Crystal	System	Functional	Remark	net growth per cycle (GPC) of Mo at 100 °C [atoms/nm²]	net growth per cycle (GPC) of Mo at 200 °C [atoms/nm²]	net growth per cycle (GPC) of Mo at 300 °C [atoms/nm²]	net growth per cycle (GPC) of Mo at 400 °C [atoms/nm²]
thermal ALD of Mo on Mo(110) from MoCp2Cl2, then Al(CH3)3	doses: 10 Pa for 2 s then 100 Pa for 10 s, with 5 s purges	a mean-field microkinetic model on RPBE//rev-vdW-DF2 (worse than guessing on published processes)	this model missed its lab check; the precursor already loosens a ligand as it lands; the model has no sink for the precursor's carbon, so any that stays limits growth; no growth of Mo, with solid C favoured; that may be false, as this functional puts deposition too far uphill	0.00	0.00	0.00	0.00